Computed values

A (100) slab of Fe-Pt compound FePt (space group #12) (film thickness 13.0 Å) was studied in PBEsol, where its magnetic moment equals 1.64 μ_B/atom. The (10-11) surface of Ti2Pd2Sn (space group R-3m) (3.7 Å film) was studied in PBEsol, where its magnetic moment equals 0.14 μ_B/atom.